Within r2SCAN+SOC + Boltzmann transport with a constant mean free path, Ir4YB4 (P42/n, No. 86) (cell and coordinates from the r²SCAN meta-GGA) (remark: not checked against measurements) is found to have a transverse orbital magnetoresistance Δρ/ρ at Bλ = 100 T nm (averaged over three axes) of 1.8 %, a transverse orbital magnetoresistance Δρ/ρ at Bλ = 1000 T nm (averaged over three axes) of 53 %, an orbital Δρ/ρ (B ∥ I, three-axis average, Bℓ = 100 T nm) of 0.86 % and an orbital Δρ/ρ (B ∥ I, three-axis average, Bℓ = 1000 T nm) of 30 %.
Si(OSiH3)2(OH)–CH3 + F⁻(aq) (Si–C cleavage, low-k OSG cluster model) (associative attack at 1 molar etchant, with 3 more water molecules included explicitly) was studied in r2SCAN-D4/SMD//B3LYP-D4 (remark: this method missed its lab check; the change with temperature is unreliable), where its log10 of the Eyring rate constant per bond (s⁻¹) at 80 °C and 1 M etchant equals -12.3.
gaseous PtOF (name: fluorooxoplatinum) was studied in ωB97M-V//ωB97X-D3(BJ) (remark: a ground state's spin is unsure), where its E(anion//anion) − E(anion//neutral) equals -0.02 eV.
Within r2SCAN+rVV10, wurtzite GaN co-doped with Mg (6.25% of cation sites) and Mo (2.08% of cation sites) (no applied stress, one SQS realization with cell contents Ga44Mg3MoN48) (remark: not checked against measurements) is found to have an electromechanical coupling coefficient k_t² of 2.0 %.
Within scalar-relativistic LDA, the Se + Hg system (two neutral atoms in free space) (collision: head-on, energy: CM frame, electronic state: lowest found) (remark: not checked against measurements) is found to have a r_min at 1 eV of 1.923 Å, a r_min at 3 eV of 1.823 Å, a r_min at 10 eV of 1.642 Å, a r_min at 30 eV of 1.428 Å, a r_min at 100 eV of 1.169 Å and a r_min at 300 eV of 0.938 Å.
Within harmonic transition-state theory on rev-vdW-DF2, the reaction of adsorbed Mo(NH2)I2 with adsorbed H to produce adsorbed Mo(NH2)I and HI on the Mo/N-terminated (001) surface of β-Mo2N (remark: this method missed its lab check on barriers; the program warned about an electronic state; the barrier may be far too high, as the path may not begin at the reactant's lowest pose; probably too high; only an estimate, as no saddle converged) is found to have a log10 of the forward rate constant in s⁻¹ at 200 °C, per site at unit coverages of -11.1, a log10 of the forward rate constant in s⁻¹ at 300 °C, per site at unit coverages of -6.6, a log10 of the forward rate constant in s⁻¹ at 400 °C, per site at unit coverages of -3.5 and a log10 of the site-normalized backward rate constant in s⁻¹ at unit coverages, 300 °C of 9.1.
the gas-phase reaction SbH2(NMe2) → SbH2 + NMe2 was studied in a collision-limit estimate on ωB97M(2)//PBE0-D3(BJ) (remark: not checked against measurements), where its maximum possible log10 k∞ at 200 °C, k∞ in s⁻¹ equals -4.8, its maximum possible log10 k∞ at 300 °C, k∞ in s⁻¹ equals -0.8 and its maximum possible log10 k∞ at 400 °C, k∞ in s⁻¹ equals 2.0.
an O vacancy with added N near the interface of amorphous HfO2 on amorphous In3GaZn2O8 (6.4 Å into the amorphous In3GaZn2O8 from interface 1) was studied in HSE (remark: one site in one model; a metastable level; the glass itself may hold the carrier; this method missed its lab check), where its E(0/-1) − E_V, with E_V of amorphous In3GaZn2O8 equals 1.73 eV.
Within scalar-relativistic r2SCAN, an isolated pair of neutral Te and Hf atoms (lowest electronic state found) is found to have a HOMO eigenvalue at an interatomic distance of 0.9 Å of -4.54 eV, a HOMO eigenvalue at an interatomic distance of 1 Å of -3.72 eV, a HOMO eigenvalue at an interatomic distance of 1.1 Å of -4.35 eV, a HOMO eigenvalue at an interatomic distance of 1.2 Å of -4.12 eV, a HOMO eigenvalue at an interatomic distance of 1.3 Å of -4.14 eV and a HOMO eigenvalue at an interatomic distance of 1.4 Å of -4.24 eV.
Within rev-vdW-DF2, the reaction MoO2I2(g) + H2(g) → Mo(s) + O2(g) + 2 HI(g) (remark: this method missed its lab check, putting depositions too far uphill) is found to have a ΔE_rxn (electronic) of 5.43 eV, a reaction free energy at 200 °C with each gas at 1 bar of 4.71 eV, a reaction free energy at 300 °C with each gas at 1 bar of 4.58 eV and a reaction free energy at 400 °C with each gas at 1 bar of 4.45 eV.
Within transition-state theory on optB88-vdW//r2SCAN+rVV10, the reaction N-H* + MoCp2H2 → N-MoH(C5H5)2* + H2 (MoCp2H2 = bis(cyclopentadienyl)dihydridomolybdenum) on a-Si3N4 slab terminated by NH2 (4.3 nm⁻²) and NH (4.3 nm⁻²) (10 Pa gas pressure, 1.16 nm² cell) (remark: r2SCAN+rVV10 missed its lab check on sticking probabilities; its edge-sharing tetrahedra may be unusually reactive; one patch of a glass that a learned potential made; the slab has a lower form; with estimated vibrations) is found to have a log10 of the forward rate constant from the adsorbed state (s⁻¹) at 250 °C of -11.4.
Within r2SCAN-D4//ωB97X-D3(BJ), the gas-phase abstraction Ru(C2H5)Cp(CO)2 + NH2 → Ru(CH3CH)Cp(CO)2 + NH3 (remark: the same calculation in ωB97M-V missed its lab check on activation energies) is found to have a doublet TS enthalpy relative to isolated reactants (T = 298 K) of -14.5 kJ/mol.
The band of the rock of CH2 bonded to C and three Ru (one mode per cell) at the reacting site before the step Et* + H* → C2H6 (earlier: C2H6 dissociates at a bond to H) on bare Ru(0001) surface (1.0 nm² surface cell) was studied in r2SCAN+rVV10 (remark: not checked against measurements), where its IR intensity per cell with the field normal to the surface equals 0.0 km/mol.
The (02-21) face of Al3Ni2 (P-3m1, No. 164) (outer planes as cut: Al2/Al/Ni/Ni at depths of 0.0/0.1/0.8/0.9 Å, axes: 4.0 × 4.0 × 4.9 Å) was studied in RPBE//rev-vdW-DF2 (remark: not checked against measurements), where its E_surf (at mid-range chemical potentials) equals 1.7 J m⁻².
Within r2SCAN+rVV10, the reaction PH3 → PH2* + H* (with the H going to the surface's O, opening one of the surface's Si-O bonds) on amorphous SiO2 with 4.1×10¹⁴ OH/cm² (surface cell area 1.45 nm²) (remark: one patch of a glass that a learned potential made; the slab has a lower form) is found to have a H–O separation at the saddle point for the bond that forms of 1.09 Å, a P–Si separation at the saddle point for the bond that forms of 2.73 Å, a P–H separation at the saddle point for the bond that breaks of 1.92 Å, an O–Si separation at the saddle point for the bond that breaks of 1.79 Å, a lower bound on the imaginary frequency of the transition state of 643 cm-1 and a zero-point energy difference between the transition state and the separated reactants of -0.02 eV.
the pre-reaction complex of the gas-phase ligand exchange IrCl(CO)3 + AlH3 → IrH(CO)3 + AlH2Cl (singlet spin state) was studied in PBE0-D3(BJ)//ωB97X-D3(BJ) (remark: not checked against measurements), where its relative enthalpy at 298 K (vs. separated reactants) equals -52.0 kJ/mol.
Within r²SCAN, a Zn atom (bonded to 4 O; 3.88 Å from the defect) at an O vacancy (charge +2; the missing O was bonded to 1 In, 2 Ga and 1 Zn; nearest metals Ga at 2.1 Å, Ga at 2.2 Å, In at 2.7 Å, Ga at 3.0 Å and Zn at 3.1 Å) in a-In–Ga–Zn–O with cation ratio In:Ga:Zn = 2:1:1 (remark: not checked against measurements; a learned potential made the glass; includes a lasting rearrangement of the glass; without the cell's charged background, about 0.2 eV higher per unit of positive charge; with the core hole its sign may differ) is found to have an initial-state zinc 1s core-electron binding energy minus its mean value in the film without defects of -0.09 eV and a Zn 1s binding energy shift in the initial-state approximation, relative to the same atom without the defect of 0.08 eV.
a rutile-based superlattice of TiO2 and HfO2 layered parallel to the (110) plane (fully relaxed P-1 cell, repeat of 2 + 1 cation layers, referred to ideal rutile axes, a no longer than b) was studied in r2SCAN+rVV10 (remark: not checked against measurements; the rutile cell can't hold a distortion that may lower it), where its lattice parameter a equals 4.686 Å, its b equals 4.696 Å, its c equals 3.062 Å, its cell volume per formula unit equals 33.67 Å³ and its maximum deviation from 90° of the angles between lattice vectors equals 1.4 degrees.
interstitial H in a stack of monoclinic HfO2(010) between Mo(110) electrodes with 5.6 more O per nm² (3.3 Å inside the electrode from interface 1, 9.4×10¹³ per cm²) was studied in LAK (remark: one site in one model), where its charge state of the H atom by Bader charge partitioning equals -0.64 e.
the fcc Ir(111) / one sheet of graphene / fcc Ir(111) junction (listed from the bottom up, matched at 13:16:13 surface cells, strained by up to 0.2%, each crystal's close-packed rows turned from the last one's by 14° then 14°, the two leads aligned, taking the sheet's zigzag rows) was studied in r2SCAN+rVV10 (remark: the same calculation in r2SCAN missed its lab check; an idealized interface; a layer is distorted or partly rebuilt; a lower structure may exist), where its work of adhesion (between the graphene and the upper Ir) equals 1.11 J/m².
A Ga atom (neighbours O at 1.83, 1.86 and 1.87 Å; nearest metal Zn at 2.91 Å; 1.9 Å from the defect) with the most spin in its sphere at an O vacancy (charge +1; the missing O was bonded to 2 Ga and 1 Zn; nearest metals Zn at 1.8 Å, Ga at 1.9 Å, Ga at 2.3 Å, Ga at 2.9 Å and Ga at 3.6 Å) in a-In–Ga–Zn–O with cation ratio In:Ga:Zn = 1:2:1 was studied in LAK on r2SCAN geometries (remark: a learned potential made the glass; this form is never the stable one in HSE06), where its s-projected atomic spin population (PAW sphere) equals 0.102 electrons, its α minus β p-electron population in the atom's PAW sphere equals 0.105 electrons and its net spin of d character in the atom's projector augmented-wave sphere equals 0.006 electrons.
the process S2Cl2(g) + e⁻ → SSCl(g) + Cl⁺(g) + 2e⁻ (parent molecule: disulfur dichloride) was studied in ωB97M-V//ωB97X-D3(BJ) (remark: not checked against measurements), where its reaction threshold energy from thermochemistry at 0 K equals 15.20 eV.
Within DD-r2SCAN, Al-site Y adjacent to an Al monovacancy (Y_{Al}–V_{Al}) in AlN (total magnetization (μB): 2 for q = +1, 3 for q = 0, metastable minimum for q = 0) (remark: the same atoms are lower as another defect; a lower electronic state was found; such values missed their lab check) is found to have a vertical PL energy, conduction band electron captured by the defect at q = +1 of 1.61 eV, a vertical optical transition energy for electron ionization at q = 0 of 4.14 eV, a vertical emission energy for recombination of a valence band hole with the defect in charge state 0 of 2.51 eV and a vertical photoionization energy for hole emission from charge state +1 of 5.04 eV.
Within scalar-relativistic MP2, an isolated pair of neutral Mg and Re atoms (lowest electronic state found, relative to the separate atoms) (remark: not checked against measurements; lacks spin-orbit coupling, which matters here; less sure, as one determinant describes the pair poorly) is found to have a pair potential V(r) at r = 2.4 Å of 1.118 eV and a pair potential V(r) at r = 2.6 Å of 0.617 eV.
Within scalar-relativistic LDA, the Se + Rb system (two neutral atoms in free space) (lowest state found, E(AB) − E(A) − E(B)) (remark: not checked against measurements) is found to have a pair potential V(r) at r = 0.3 Å of 8060.5 eV, a pair potential V(r) at r = 0.35 Å of 5441.6 eV, a pair potential V(r) at r = 0.4 Å of 3781.7 eV, a pair potential V(r) at r = 0.45 Å of 2698.7 eV, a pair potential V(r) at r = 0.5 Å of 1995.4 eV and a pair potential V(r) at r = 0.6 Å of 1108.0 eV.
Within r²SCAN, Y-site La (La_{Y}) in cubic Y2O3 (Ia-3, No. 206) (substitutional site 8a, coordination number 6 with O ligands, mean bond length at the site 2.28 Å) (remark: this charge state isn't settled) is found to have a nearest-neighbor La-O distance (charge state +1) of 2.36 Å and an off-center distance of the La dopant, charge state +1 of 0.03 Å.
A Si atom (bonded to 3 O at 1.61 to 1.64 Å and 1 Si at 2.40 Å; 1.2 Å from the defect's centre; 3.3 Å into the amorphous SiO2 from the interface) at an O vacancy (charge 0; 2.7 Å into the amorphous SiO2 from the interface) in a stack of SiO2 on Si(001) (model 3) was studied in HSE06 ΔSCF (remark: atoms' shifts narrowly missed their lab check; one small model of the interface; the frozen core made Si's shifts 12% too large in test molecules; includes this model's interface dipole), where its Si 2p core-level binding-energy shift ΔE_B from the average peak position inside the pristine silicon equals 3.11 eV.
The etch step (*Ge)2(*GeH)SiH + HF(g) → (*Ge)2SiHF + *GeH2 (HF breaking the Si-Ge dimer bond) on Si0.5Ge0.5(100)-(2×1), with one H on each dimer atom (at a site where one Si atom starts bonded to H at 1.49, Ge at 2.38, Ge at 2.39, Ge at 2.44 Å, 1.22 nm² cell) was studied in r2SCAN+rVV10 (remark: one random arrangement of the alloy), where its product-state length of the new Si-F bond equals 1.61 Å and its product-state length of the new Ge-H bond equals 1.53 Å.
Within HSE, Y on a lattice site (Y_{Si}) in Si (charge 0, spin 1/2, about C1 symmetry, nucleus: Si with 4 Si at 2.34 to 2.36 Å, 5.27 Å from the atom with the most spin) (remark: sensitive to the k-mesh) is found to have a spin density integrated over the atom's Voronoi cell of 0.028 electrons, a s-projected spin magnetization within the atom's PAW sphere of 0.003 electrons and a net p-electron spin within the atom's projector augmented-wave sphere of 0.012 electrons.
Within scalar-relativistic r2SCAN, the Mn + Fe system (two neutral atoms in free space) (collision: head-on, energy: CM frame, electronic state: lowest found) (remark: not checked against measurements) is found to have a r_min at 1 eV of 1.709 Å, a r_min at 3 eV of 1.499 Å, a r_min at 10 eV of 1.282 Å, a r_min at 30 eV of 1.100 Å, a r_min at 100 eV of 0.891 Å and a r_min at 300 eV of 0.696 Å.
Within r2SCAN+rVV10, the reaction Hf(NMe2)4 → Hf(NMe2)3* + NMe2* (Hf(NMe2)4 = tetrakis(dimethylamido)hafnium) at a full inhibitor layer of butyl(dimethylamino)dimethylsilane (bound by SiMe2(nBu)(NMe2) → SiC8H20N* + ½ H2; 2.0 per nm²) on bare W(110) (1.48 nm² cell) is found to have a transition-state Bader charge of the reacting W atom of 0.31 e, a transition-state Bader charge of the reacting Hf atom of 2.33 e and a transition-state Bader charge of the reacting N atom of -1.18 e.
Within r2SCAN with a full core hole, an O atom (of a hydroxyl; neighbours Ga at 1.96 Å (which has 4 O), Ga at 2.15 Å (6 O), Ga at 2.25 Å (5 O); H at 0.979 Å; 0.98 Å from the defect) at interstitial H (charge +1; as a hydroxyl; nearest metals Ga at 2.5 Å, Ga at 2.7 Å, Ga at 2.8 Å, Ga at 2.8 Å and Ga at 2.8 Å) in amorphous Ga2O3 (1 eV broadening, energies calibrated against the measured ZnO peak) (remark: not checked against measurements; a learned potential made the glass) is found to have an O K-edge σ_abs at peak 1 of 3 of 1.75 Mb, a maximum cross-section σ_max of O K-edge absorption peak 2 of 3 of 0.92 Mb and an absolute height of the 3rd of 3 oxygen K-edge absorption peaks of 0.41 Mb.